Simulation summary

r2SCAN+rVV10 gives B₁₄As₃P₁₁ (#160) a total magnetic moment per atom of 0.0 μB per atom.